crystal & space group & case & method & wavenumber of the lowest-lying optical phonon at the Brillouin zone centre (negative if imaginary) [1/cm] \\
\hline
orthorhombic PtCo$_4$ & Immm & on the lattice of Co4Ni & EAM (force field) & 72.80 \\